At the harmonic transition-state theory on r²SCAN+rVV10//rev-vdW-DF2 level, the reaction HCOOH* → HCO* + OH* on Ru(0001) precovered with 1.9 (MeCp) per nm² (1.59 nm² cell) (remark: the same calculation in rev-vdW-DF2 missed its lab check on clean surfaces' barriers; an adsorbed state may be short-lived) shows a log₁₀(k_−1/s⁻¹), reverse step, per site with θ = 1 for each reacting adsorbate, T = 300 °C of 2.9.